DFT results

We ran r2SCAN+rVV10 on Al/Ta-codoped ZrO$_2$ in the antipolar Pbca phase, 6.25 cation% Al and 6.25 cation% Ta (coherent with the (001) plane of the polar phase at 0% biaxial strain, in its own most stable orientation, one SQS supercell (Zr$_{28}$Al$_2$Ta$_2$O$_{64}$)) (remark: not checked against measurements) and found that its relative energy with respect to the ferroelectric Pca2_1 film is 14.8 meV per formula unit.
When substitutional oxygen on the fluorine site in α-AlF$_3$ is calculated with HSE, the d$_{NN}$(O–F) at q = +2 is 1.31 Å and the Δr(O) from the lattice site, q = +2 is 0.60 Å.
We ran HISS on interstitial H in non-crystalline In-Mg oxide of metal ratio In:Mg = 5:1 (site-averaged value) (remark: a learned potential made the glass; not checked against measurements; leaves out levels buried in the valence band, so may be too shallow; some of its traps are shallow in r2SCAN, and may ionise in a larger cell) and found that its ε$_{KS}$ − ε$_{CBM}$ for the occupied defect state, charge -1, hydroxyl with two trapped electrons beside it is -1.15 eV.
We ran r²SCAN on a pair made of substitutional silicon on the antimony site and hydrogen in an interstitial position in GaSb-I (global-minimum configuration found for each charge state) (remark: not checked against measurements) and found that its defect relaxation volume for q = 0 is -2.7 Å^3, its biaxial strain coefficient of the formation energy, (001) plane, tensile strain positive, charge state q = 0 is 10 meV/%, its lowest slope of formation energy vs. tensile strain among defect orientations, uniaxial stress along [110], charge 0 is -4 meV/% and its dE_f/dε for uniaxial stress ∥ [110] (ε > 0 in tension, q = 0, max. over orientations) is 15 meV/%.
We ran r2SCAN on HSE06 geometries on a pair made of substitutional nitrogen on the oxygen site and substitutional nitrogen on the oxygen site in monoclinic ZrO$_2$ (charge +3, spin 1/2, on the O site with 3 Zr at a mean 2.09 Å and the O site with 3 Zr at a mean 2.09 Å, about C1 symmetry, nucleus: O with 4 Zr at 2.13 to 2.33 Å, 2.83 Å from the atom with the most spin) (remark: in a test radical the isotropic part was over 25% off the all-electron value) and found that its ¹⁷O isotropic hyperfine coupling constant is -3.54 MHz and its electron–nuclear dipolar coupling constant T for ¹⁷O (A∥ = A$_{iso}$ + 2T) is -2.47 MHz.
We ran r2SCAN+rVV10 on monolayer MoTe$_2$ with an adsorbed Mg_4 cluster (minimum-energy configuration found, non-reacted with the surface) (remark: this method missed its lab check; the program warned about an electronic state) and found that its E$_{detach}$ (one atom to an isolated adatom) is 0.49 eV.
When a bilayer of MoSSe (S-Mo-Se from the bottom) on MoSSe (Se-Mo-S from the bottom) in AbA BcB stacking (under a vertical pressure of 2 GPa, sites lettered from the bottom, anions in capitals) is calculated with rev-vdW-DF2 (remark: not checked against measurements), the Δφ (electrostatic potential in vacuum, above minus below) is -105.2 mV, the rigid-layer shear mode frequency is 26.3 1/cm, the interlayer breathing mode frequency in the rigid-layer approximation is 45.0 1/cm, the splitting between the two highest valence bands at K is 110 meV and the V$_{top}$ − V$_{bottom}$ (mean electrostatic potential at each layer's atoms) is -102.7 mV.
When a neutral Bi atom on P's site in clean InP(110) (1.47 nm² cell) is calculated with RPBE//r2SCAN+rVV10 (remark: r2SCAN+rVV10 missed its lab check), the surface segregation energy from the 6th atomic layer, negative if favorable is -1.19 eV, the ΔE$_{seg}$ from layer 6 to layer 2, negative when the atom prefers layer 2 is -0.18 eV, the total-energy difference E$_{3rd}$ layer − E$_{6th}$ layer is -0.19 eV and the fourth-layer segregation energy, referenced to the sixth layer, negative if favourable is -0.02 eV.